First-principles data

optB88-vdW//rev-vdW-DF2 run on the reaction cyclo[C(O)CH2CHCHCHCH2CH2CH]* → cyclo[C(O)CH2CHCHCHCHCH2CH]* + H* on Cu(111) (remark: not checked against measurements) finished: surface reaction energy ΔE, each adsorbate in its own cell = 0.30 eV
rev-vdW-DF2 run on surface reaction WOF4(ads) + SiH3(ads) → WOF3(ads) + SiH3F(ads) on Si-terminated tetragonal WSi2(112) (remark: this method puts whole depositions too far uphill) finished: surface reaction energy ΔE, each adsorbate in its own cell = -1.19 eV
rev-vdW-DF2 run on CH3C(CH)NH2* → CH3C(C)NH2* + H* on Rh(111) (remark: not checked against measurements) finished: surface reaction energy ΔE, each adsorbate in its own cell = -0.17 eV
r2SCAN+rVV10 run on clean GaN(10-10), reaction Al(CH3)3(g) → Al(CH3)2* + CH3* (dissociative adsorption; Al(CH3)2 goes to the N atom and CH3 to the Ga atom) at two bonded surface atoms (bare Ga and bare N), 1.32 nm² cell (remark: not checked against measurements) finished: energy of reaction, from isolated reactants to product = -2.90 eV
optB88-vdW//rev-vdW-DF2 run on Mo(CO)(a) → Mo(a) + CO(a) on the Mo3Si(110) surface terminated by Si (remark: this method puts whole depositions too far uphill) finished: surface reaction energy ΔE, each adsorbate in its own cell = 0.13 eV
optB88-vdW//rev-vdW-DF2 run on reaction NH2* + NH* → NH3* + N* on Mo/N-terminated β-Mo2N(001) (remark: not checked against measurements; the program warned about an electronic state) finished: surface reaction energy ΔE, each adsorbate in its own cell = 0.20 eV
r2SCAN+rVV10//rev-vdW-DF2 run on CH3NCH(a) → CH2NCH(a) + H(a) on the (110) face of CsCl-prototype RuSi terminated by both Ru and Si (remark: not checked against measurements) finished: surface reaction energy ΔE, each adsorbate in its own cell = 0.64 eV
r2SCAN+rVV10//rev-vdW-DF2 run on reaction Ir(acac)3* + O* → Ir(acac)2* + CH3C(O)2CHC(CH3)O* on Ir(111), acac: acetylacetonate (remark: this method puts whole depositions too far uphill) finished: surface reaction energy ΔE, each adsorbate in its own cell = -0.99 eV
rev-vdW-DF2//r2SCAN+rVV10 run on methylated a-SiO2 representing SiOCH, with surface densities of 2.8 nm⁻² for Si-CH3 and 1.4 nm⁻² for OH, reaction O-H* + SiH2(NEt2)2 → O-SiH2(NEt2)* + HNEt2 (SiH2(NEt2)2 = bis(diethylamino)silane) at a full inhibitor layer of (dimethylamino)trimethylsilane (bound by SiMe3(NMe2) + H* → SiC3H9* + C2H7N; 0.7 per nm²), 1.45 nm² cell (remark: not checked against measurements; one patch of a glass that a learned potential made; the slab may have a lower form) finished: reaction energy between isolated reactants and isolated products = -0.32 eV
r2SCAN+rVV10//rev-vdW-DF2 run on the reaction CH2CH* → CH2* + CH* on N/Ti-terminated TiN(100) (remark: not checked against measurements) finished: surface reaction energy ΔE, each adsorbate in its own cell = 1.71 eV
rev-vdW-DF2//r2SCAN+rVV10 run on AlN(0001) surface terminated by NH2 on three quarters of the top Al and by NH3 on the remaining quarter, reaction N-H* + Ru(cymene)(chd) → N-Ru(chd)(cymene·H)* (Ru(cymene)(chd) = (1,3-cyclohexadiene)(p-cymene)ruthenium), 1.00 nm² cell (remark: not checked against measurements; the path runs on past a lower product; the polar slab has an unscreened field) finished: adsorbed-product state energy with respect to the isolated reactants = 1.43 eV
r2SCAN+rVV10//rev-vdW-DF2 run on elementary step Mo(CH3)* + * → Mo* + CH3* on Mo(321) (remark: this method puts whole depositions too far uphill) finished: surface reaction energy ΔE, each adsorbate in its own cell = -0.15 eV
HSE06-D3(BJ)//r2SCAN+rVV10 run on amorphous Al2O3 surface with an OH density of 7.2 nm⁻², reaction Mo(MeCp)(CO)2(NO) → Mo(MeCp)(CO)(NO)* + CO (Mo(MeCp)(CO)2(NO) = dicarbonyl(methylcyclopentadienyl)(nitrosyl)molybdenum) at a full inhibitor layer of aniline (bound by aniline + OH* → C6H6N* + H2O; 4.5 per nm²), less one molecule per cell,, 1.11 nm² cell (remark: not checked against measurements; one patch of a glass that a learned potential made; the slab has a lower form) finished: reaction energy between isolated reactants and isolated products = 1.84 eV
RPBE//rev-vdW-DF2 run on reaction Ru(PhEt)* → Ru(cyclo[C(CH2CH2)CHCHCHCHCH])* + H* on Ru(10-15), PhEt: ethylbenzene (remark: this method puts whole depositions too far uphill) finished: surface reaction energy ΔE, each adsorbate in its own cell = -0.35 eV
rev-vdW-DF2 run on the reaction Al(C2H5)(Cp)* → Al(Cp)* + C2H5* on Al/Ir-terminated IrAl(110) (remark: this method puts whole depositions too far uphill) finished: surface reaction energy ΔE, each adsorbate in its own cell = 0.42 eV
HSE06-D3(BJ)//r2SCAN+rVV10 run on otherwise clean Si(001)-2×1, with its top three layers of Ge, reaction Cl* + H* → HCl(g) (recombinative desorption) at neighbouring atoms of two dimers in one row (Ge-Cl and Ge-H), 2.36 nm² cell (remark: not checked against measurements; a state with two lone dangling bonds may have a lower, spin-polarized form) finished: reaction energy to the separated products = 1.66 eV, reaction energy, final state = products on the surface before desorption = 1.23 eV, energy of desorption of the gaseous product = 0.43 eV
r2SCAN+rVV10 run on wurtzite-type CoO(0001) surface with a bridging OH coverage of 5.7 nm⁻² (model of the native oxide of Co), reaction MoOF4 → MoOF3* + F*, 1.40 nm² cell (remark: not checked against measurements; other bonds change too) finished: adsorbed-product state energy with respect to the isolated reactants = -2.85 eV
rev-vdW-DF2 run on the reaction SiH4* + F* → SiH3* + HF* on Mo/Si-terminated tetragonal MoSi2(110) (remark: not checked against measurements) finished: surface reaction energy ΔE, each adsorbate in its own cell = 0.96 eV
optB88-vdW//rev-vdW-DF2 run on scission of SiHCl2* into SiCl2* and H* on the (011) face of IrSi terminated by Si (axes b < a < c) (remark: not checked against measurements) finished: surface reaction energy ΔE, each adsorbate in its own cell = -0.28 eV
r2SCAN+rVV10 run on bare W(110), reaction OctSH → C8H17S* + H* (by C-H scission; OctSH = 1-octanethiol), 1.48 nm² cell (remark: not checked against measurements) finished: adsorbed-product state energy with respect to the isolated reactants = -3.14 eV
HSE06-D3(BJ)//r2SCAN+rVV10 run on otherwise bare Ge(001)-(2×1), reaction SiH3* → SiH2* + H* (decomposition of an adsorbed fragment; the group's H moves to a surface Ge atom that is bonded to its site, and its Si atom bonds to a surface Ge atom that is bonded to its site) at neighbouring atoms of two dimers in one row (Ge-SiH3 and Ge-H), 2.56 nm² cell (remark: not checked against measurements) finished: reaction energy for forming the product at the most favourable site found = -0.14 eV
rev-vdW-DF2//r2SCAN+rVV10 run on amorphous Si3N4 with NH2 and NH surface densities of 4.3 and 4.3 nm⁻², etch step (*N)2(*NH)SiF + HF(g) → (*N)2SiF2 + *NH2 (HF breaking the Si-N back bond (to *NH)), at the Si that starts bonded to F at 1.61, N at 1.70, N at 1.78 and N at 1.82 Å, whose 1.70 Å bond breaks, 1.16 nm² cell (remark: not checked against measurements; one patch of a glass that a learned potential made; one site of one small amorphous model; other bonds change too; the surface is metastable, as it has a lower form) finished: reaction energy ΔE at the best site identified (product minus isolated reactants) = 1.09 eV
RPBE//rev-vdW-DF2 run on CH2CN* → CHCN* + H* on Co(0001) (remark: not checked against measurements) finished: surface reaction energy ΔE, each adsorbate in its own cell = 0.30 eV
rev-vdW-DF2//r2SCAN+rVV10 run on amorphous WO3 with 4.1 OH per nm² (a model of tungsten's native oxide), reaction O-H* + Ru(EtCp)2 → O-Ru(EtCp)* + EtCpH (Ru(EtCp)2 = bis(ethylcyclopentadienyl)ruthenium) at a full inhibitor layer of trimethoxy(propyl)silane (bound by Si(nPr)(OMe)3 + H* → SiC5H13O2* + CH4O; 2.0 per nm²), less one molecule per cell,, 1.46 nm² cell (remark: not checked against measurements; one patch of a glass that a learned potential made) finished: adsorbed-product state energy with respect to the isolated reactants = 0.12 eV, reaction energy between isolated reactants and isolated products = 1.01 eV
RPBE//r2SCAN+rVV10 run on clean Si(001)-(2×1), reaction SiH2(g) → SiH2* (addition to dangling bonds; the Si atom bridges the two sites) at neighbouring atoms of two dimers in one row (bare Si and bare Si), 2.36 nm² cell (remark: not checked against measurements; a state with two lone dangling bonds may have a lower, spin-polarized form; a structure isn't fully relaxed) finished: energy of reaction, from isolated reactants to product = -2.77 eV
optB88-vdW//rev-vdW-DF2 run on elementary step Al(N(CH3)2)Br2* ⟶ AlBr2* + N(CH3)2* on Al/Sc-terminated Al3Sc(111) (remark: this method puts whole depositions too far uphill) finished: surface reaction energy ΔE, each adsorbate in its own cell = 0.36 eV
RPBE//rev-vdW-DF2 run on dissociation of Ta(HN(CH3)2)(NH)* into Ta(NH)* and HN(CH3)2* on N-terminated ε-TaN(10-11) (remark: this method puts whole depositions too far uphill) finished: surface reaction energy ΔE, each adsorbate in its own cell = -0.18 eV
RPBE//r2SCAN+rVV10 run on otherwise H-covered 4H-SiC(0001), reaction H(g) + CH3* → CH2* + H2(g) (abstraction by a radical) at a surface Si atom, a neighbouring Si bears H, 0.98 nm² cell (remark: not checked against measurements) finished: energy of the separated products relative to the separated reactants = -0.24 eV
rev-vdW-DF2 run on Br atom transfer from adsorbed AlBr2 to the Al-terminated Al3Ti(110) surface, leaving AlBr* (remark: this method puts whole depositions too far uphill) finished: surface reaction energy ΔE, each adsorbate in its own cell = 0.33 eV
r2SCAN+rVV10//rev-vdW-DF2 run on fragmentation of adsorbed Si3H8 into SiH3SiH2 and SiH3 adspecies on Si-terminated NiSi2(111) (remark: not checked against measurements) finished: surface reaction energy ΔE, each adsorbate in its own cell = -1.22 eV
RPBE//rev-vdW-DF2 run on Al(N(CH3)2)3F → Al(N(CH3)2)3 + F (all species adsorbed, RuAl(100), Al termination) (remark: this method puts whole depositions too far uphill) finished: surface reaction energy ΔE, each adsorbate in its own cell = -0.08 eV
RPBE//rev-vdW-DF2 run on the reaction Ti(N(CH3)2)3(Cp)* → Ti(CH3NCH2)(N(CH3)2)2(Cp)* + H* on Si-terminated C54-TiSi2(111) (remark: this method puts whole depositions too far uphill) finished: surface reaction energy ΔE, each adsorbate in its own cell = 0.32 eV